Calculated properties

PW6B95-D3(BJ)//ωB97X-D3(BJ) predicts that gaseous Rh(OH)3 has a singlet–triplet energy difference (triplet minus singlet) of 33.8 kJ mol⁻¹.

PBE0-D3(BJ)//ωB97X-D3(BJ) predicts that gaseous Mo(NH2)4 has a singlet–triplet energy difference (triplet minus singlet) of 23.0 kJ mol⁻¹.

ωB97M-V//ωB97X-D3(BJ) predicts that gaseous Pt(NH2)4F2 (remark: spin-contaminated) has a singlet–triplet energy difference (triplet minus singlet) of 11.5 kJ mol⁻¹.

ωB97M-V//ωB97X-D3(BJ) gives gaseous CrO(NH2)(OH)Cl2 (remark: spin-contaminated; hybrids probably favor this open-shell state too much) a singlet–triplet energy difference (triplet minus singlet) of 0.2 kJ mol⁻¹.

PBE0-D3(BJ)//ωB97X-D3(BJ) gives gaseous Rh(OOH)Cl2 (remark: a ground state's spin is unsure) a singlet–triplet energy difference (triplet minus singlet) of 0.8 kJ mol⁻¹.